DFT results

1. Sr3Ta2TiO9 [No. 164]: rev-vdW-DF2 formation energy per atom -3.3 eV per atom
2. Ga3TiSn2N2 [No. 156]: rev-vdW-DF2 (remark: doubtful: it includes the strain energy of another functional's geometry) formation energy per atom -0.2 eV per atom